Hf16Mg15N32Ru in P-4m2 | r2SCANh | volume: 11.0 Å³ per atom